Simulation summary

| crystal | system | method | result |
|---|---|---|---|
| product complex of the gas-phase ligand exchange Al(CH3)F2 + Al(CH3)3 → Al(CH3)2F + Al(CH3)2F | multiplicity = 1 | ωB97X-D3(BJ) | interatomic distance R(Al-F) for the bond cleaved during the reaction 1.84 Å; Al-F Mayer bond order (bond broken by the reaction) 0.56; interatomic distance R(Al-C) for the bond cleaved during the reaction 4.04 Å; Al-C Mayer bond order (bond broken by the reaction) 0.00; Al–C distance (bond formed in the reaction) 1.94 Å; Al–C Mayer BO (bond made in the reaction) 1.12 |
| complex of IrH4F2 with AlH2F formed when IrH3F3 and AlH3 exchange ligands in the gas phase | S = 3/2 | ωB97X-D3(BJ) | Al–F distance (bond formed in the reaction) 1.66 Å; Al–F Mayer BO (bond made in the reaction) 1.09 |
| initial complex of Nb(CH3)F4 with Al(CH3)3 on the gas-phase ligand-exchange pathway to Nb(CH3)2F3 + Al(CH3)2F | multiplicity = 1 | ωB97X-D3(BJ) | Al–F distance (bond formed in the reaction) 2.03 Å; Al–F Mayer BO (bond made in the reaction) 0.25 |